## Pnma YCrO3(001) on P-4m2 Ga2AsP(100) [zincblende (110)]
r2SCAN+rVV10 with HSE06 band edges results
valence band lineup (YCrO3 measured from Ga2AsP): -1.87 eV
conduction band lineup (YCrO3 measured from Ga2AsP): 0.80 eV

## Ia-3 Y2O3(110) on Ia-3 In2O3(110)
r2SCAN+rVV10 with HSE06 band edges results
valence band lineup (Y2O3 measured from In2O3): -0.36 eV
conduction band lineup (Y2O3 measured from In2O3): 2.71 eV

## rhombohedral SnSb2Te4(0001)/monoclinic HgCdO2(010) heterostructure
r2SCAN+rVV10 with HSE06 band edges results
valence band lineup (SnSb2Te4 measured from HgCdO2): 1.10 eV
conduction band lineup (SnSb2Te4 measured from HgCdO2): -0.53 eV

## cubic ZnAl2O4(100)/monoclinic Al2O3(100) heterostructure
r2SCAN+rVV10 with HSE06 band edges results
valence band lineup (ZnAl2O4 measured from Al2O3): -2.17 eV
conduction band lineup (ZnAl2O4 measured from Al2O3): -2.77 eV

## orthorhombic YScO3(100)/cubic K3OI(100) heterostructure
r2SCAN+rVV10 with HSE06 band edges results
valence band lineup (YScO3 measured from K3OI): -0.78 eV
conduction band lineup (YScO3 measured from K3OI): 3.17 eV

## F-43m SiGe(110) on I-42d ZnGeAs2(110)
hybrid DFT (HSE06) results
remark: not checked against measurements
valence band lineup (SiGe measured from ZnGeAs2): 0.21 eV
conduction band lineup (SiGe measured from ZnGeAs2): 0.19 eV

## C2 BaTi2O5(001) on Cmce Bi2TeO6(111)
r2SCAN+rVV10 with HSE06 band edges results
valence band lineup (BaTi2O5 measured from Bi2TeO6): 0.58 eV
conduction band lineup (BaTi2O5 measured from Bi2TeO6): 1.19 eV

## P-3m1 La2O3(0001) on P63/mmc BN(0001)
r2SCAN+rVV10 with HSE06 band edges results
valence band lineup (La2O3 measured from BN): 0.31 eV
conduction band lineup (La2O3 measured from BN): 0.07 eV